Calculated properties

the gas-phase ion-pair formation e⁻ + CoH2 → CoH⁺ + H⁻ + e⁻ / ωB97M-V//ωB97X-D3(BJ) (remark: not checked against measurements) / thermodynamic threshold (T = 0 K): 9.66 eV
aqueous cleavage of the Si-O bond of Si(C(CH3)3)(OH)2-OSiH3 (a cluster model of a low-k film or a silane's monolayer) by F⁻, with 3 extra explicit water molecules and 1 M etchant, via an associative route / ωB97M-V/C-PCM//B3LYP-D4 (remark: this method missed its lab check) / activation free energy at 25 °C (largest rise from the reactants or any earlier minimum): 80.5 kJ/mol / log₁₀(k_TST/s⁻¹) per bond (25 °C, [etchant] = 1 M): -1.3
the gas-phase dissociative electron attachment e⁻ + W(CO)4(PF3) → W(CO)3(PF3)⁻ + CO / B2GP-PLYP-D3(BJ)//ωB97X-D3(BJ) (remark: not checked against measurements) / thermodynamic threshold (T = 0 K): -0.10 eV
methylated amorphous SiO2 (a model of SiOCH), with 2.8 Si-CH3 and 1.4 OH per nm², reaction O-H* + SiHCl3 → O-SiCl3* + H2, 1.45 nm² cell, gas at 10 Pa / transition-state theory on HSE06-D3(BJ)//r2SCAN+rVV10 (remark: r2SCAN+rVV10 missed its lab check on sticking probabilities; one patch of a glass that a learned potential made; the slab may have a lower form; with estimated vibrations) / log10 of the forward rate constant from the adsorbed state (s⁻¹) at 250 °C: -3.6
one Co atom on free-standing monolayer 1T-ZrS2 with two S vacancies, one in each face and as close as they can be / RPBE on r2SCAN+rVV10 geometries (remark: the same calculation in r2SCAN+rVV10 missed its lab check; the empty opening is metastable) / binding energy at the global-minimum site with respect to the free atom, positive if bound: 4.11 eV / energy of the transition state for crossing the sheet, with the free atom as zero: -2.45 eV / ΔE at the most stable site, relative to an adatom on the defect-free sheet: -0.75 eV / saddle-point energy for permeation through the sheet, relative to an adatom on the pristine sheet: 0.91 eV
near-interfacial O_i defect in an a-Al2O3/a-InGa3Zn2O8 stack, 1.2 Å into the amorphous Al2O3 from interface 2, bonded to 1 Ga + 1 O + 1 Zn at charge +2, bonded to 2 Al + 1 Zn at charge -2, Fermi level at the VBM of amorphous InGa3Zn2O8, against O2 molecules / hybrid DFT (HSE06) (remark: one site in one model; its depth differs with its charge; not checked against measurements) / E^f (q = +2): -0.40 eV / E^f (q = +1): 0.09 eV
amorphous In-Ga-Zn-O (In:Ga:Zn = 4:1:1), Zn atom (bonded to 4 O; 3.24 Å from the defect) at an O vacancy holding two H (charge +2; as one H on metal and a hydroxyl; the missing O was bonded to 2 In, 1 Ga and 1 Zn; nearest metals In at 1.6 Å, Ga at 2.4 Å, In at 2.5 Å, Zn at 2.8 Å and In at 3.7 Å) / DFT (r2SCAN) (remark: not checked against measurements; a learned potential made the glass; without the cell's charged background, about 0.2 eV higher per unit of positive charge; with the core hole its sign may differ) / ΔEB(Zn 1s, initial state) with respect to the pristine-film Zn average: 0.09 eV / ΔEB(Zn 1s, initial state) with respect to the same site in the defect-free cell: 0.10 eV
amorphous Al2O3 with 7.2 OH per 100 Å² of surface, reaction Si(nPr)Cl3 → Si(nPr)Cl2* + Cl* (Si(nPr)Cl3 = trichloro(propyl)silane), 1.11 nm² supercell / optB88-vdW//r2SCAN+rVV10 (remark: not checked against measurements; one patch of a glass that a learned potential made; the slab has a lower form) / ΔEr for forming the adsorbed products from the non-interacting reactants: -0.45 eV
N atom transfer from adsorbed CH3N to the Al-terminated Al3Ta(110) surface, leaving CH3* / optB88-vdW//rev-vdW-DF2 (remark: not checked against measurements) / energy of reaction with all species adsorbed separately: 0.25 eV
O-site vacancy in 1:5 In:Zn amorphous oxide (cation atomic ratio), number of atoms: 150, sample index: 5 / HISS + transition-state theory with r2SCAN prefactors (remark: a learned potential made the glass; not checked against measurements; the highest saddle's energy is only estimated) / Ea of defect diffusion in charge state +2, 100–400 °C: 1.52 eV / log10 of the diffusion prefactor in cm²/s (charge +2, 100 to 400 °C): -0.7
the reaction AlH2(CH2CHCH2)* → AlH2* + CH2CHCH2* on Al/Rh-terminated RhAl(110) / harmonic transition-state theory on rev-vdW-DF2 (remark: this method missed its lab check on barriers) / log₁₀ of the forward rate constant kf (s⁻¹) at 200 °C: 7.6 / log₁₀ of the forward rate constant kf (s⁻¹) at 300 °C: 8.1 / log₁₀ of the forward rate constant kf (s⁻¹) at 400 °C: 8.5 / log10 of the reverse rate constant in s⁻¹ at 300 °C, per site at unit coverages: 7.9 / log10 of the fraction of gas-phase collisions with the surface that lead to reaction at 300 °C: 0.0
pristine Ir(111), C atom (bonded to H and 2 C, and to Ir of the surface; one of 2 alike) of intact adsorbed MgCp2, θ = 0.98 nm⁻² / RPBE ΔSCF on r2SCAN+rVV10 geometries (remark: not checked against measurements; partly dissociated, with a bond stretched by over 18%) / core-level C 1s binding-energy shift (relative to C bonded to H, 2 C and Mg in gaseous MgCp2, after adding the adsorbate-free surface's work function): -0.54 eV
β-Si3N4 (space group P63/m), Mg on Si's site next to interstitial H, charge 0, spin 1/2, about Cs symmetry, nucleus: Si with 4 N at 1.72 to 1.74 Å, 1.74 Å from the atom with the most spin / DD-PBE0 on HSE06 geometries / spin density integrated over the atom's Voronoi cell: 0.001 electrons
the gas-phase ion-pair formation e⁻ + C2H5Br → CH2Br⁺ + CH3⁻ + e⁻, parent molecule: bromoethane / ωB97M-V//ωB97X-D3(BJ) (remark: not checked against measurements) / thermodynamic threshold (T = 0 K): 12.34 eV
the gas-phase dissociative ionization e⁻ + GeHF → GeF⁺ + H + 2 e⁻ / B2GP-PLYP-D3(BJ)//ωB97X-D3(BJ) (remark: not checked against measurements) / thermodynamic threshold (T = 0 K): 10.21 eV
H2O/Ru(0001) with 1.9 EtCp nm⁻² preadsorbed, surface cell area 1.59 nm² / r2SCAN+rVV10//rev-vdW-DF2 (remark: the same calculation in rev-vdW-DF2 missed its lab check on clean surfaces; the clean surface's cell may differ in width) / shift in adsorption energy vs. the clean surface (positive if weaker): 0.15 eV
amorphous In-Ga-Zn oxide (In:Ga:Zn = 2:1:1), O atom (bonded to 3 In and 1 Zn; 2.94 Å from the defect) at interstitial H (charge +1; as a hydroxyl; nearest metals In at 2.6 Å, Ga at 2.6 Å, In at 2.7 Å, Ga at 2.8 Å and In at 2.8 Å) / LAK on r2SCAN geometries (remark: such values missed their lab check; a learned potential made the glass; the sign means little, as η is near 1) / C_Q(¹⁷O): 1.42 MHz
tetragonal (P42/nmc) HfO2 with Ce on 6.25% of the cation sites, clamped to the polar phase's (001) plane at -3% biaxial strain, in its own lowest orientation, one quasi-random Hf30Ce2O64 cell / DFT (LDA) (remark: not checked against measurements) / ε∞ (mean): 5.41
B2 RhY (space group #221) / DFT (PBEsol) / length of lattice vector a: 3.383 angstrom [measured: a = 3.41 Å (CsCl type, 298 K)]
Cl atom transfer from adsorbed SiCl3CH3 to the Si-terminated NbSi2(10-12) surface, leaving SiCl2CH3* / harmonic transition-state theory on RPBE//rev-vdW-DF2 / log10 of the reverse rate constant in s⁻¹ at 300 °C, per site at unit coverages: 1.7 / log10 of the fraction of gas-phase collisions with the surface that lead to reaction at 300 °C: -13.7
pristine Mo(110), surface Mo atom (bonded to 10 Mo, and to C of the adsorbate; level with the adsorbate-free surface's top heavy atom; one of 2 alike) beside intact adsorbed RuCpEt(CO)2, θ = 0.89 nm⁻² / PBEsol ΔSCF on r2SCAN+rVV10 geometries (remark: its lab check passed, but had no case like this) / Mo 3d5/2 core-level binding energy (CLBE, Fermi-level reference, aligned to one measured peak): 227.54 eV / Mo 3d5/2 relative binding energy (substrate line set to zero): -0.35 eV
bare W(110), reaction Mo(CO)6 → Mo(CO)6* (between the inhibitors) at a full inhibitor layer of (dimethylamino)trimethylsilane (bound by SiMe3(NMe2) → SiC5H14N* + ½ H2; 2.0 per nm²), 1.48 nm² cell, gas at 10 Pa / transition-state theory on r2SCAN+rVV10 (remark: not checked against measurements; from a constrained structure, not a true saddle; the inhibitors move aside, over an unknown barrier; the top may be a constrained point on the way into the layer; with estimated vibrations) / log10 A (s⁻¹), reaction from the adsorbed state, 250 °C: 10.4 / log10 of the forward rate constant from the adsorbed state (s⁻¹) at 250 °C: 12.1
amorphous InGaZnO4 (cooled at 3 K/ps), O atom (bonded to 2 In and 2 Ga; 3.70 Å from the defect) at an O vacancy (charge 0; the missing O was bonded to 3 Ga; nearest metals Ga at 1.7 Å, Ga at 1.9 Å, Ga at 2.4 Å, Ga at 2.8 Å and Zn at 3.3 Å) / LAK on r2SCAN geometries (remark: such values missed their lab check; a learned potential made the glass) / C_Q(¹⁷O): 2.84 MHz
Si–O bond rupture in the Si(OSiH3)2(NH2)-OSiH3 cluster model of silicon oxynitride on acid hydrolysis by H3O⁺ in aqueous medium, with 3 extra explicit water molecules and 1 M etchant, via an associative route / r2SCAN-D4/SMD//B3LYP-D4 (remark: this method missed its lab check; the change with temperature is unreliable) / log₁₀(k_TST/s⁻¹) per bond (80 °C, [etchant] = 1 M): 7.2 / log₁₀(k_TST/s⁻¹) per bond (160 °C, [etchant] = 1 M): 6.3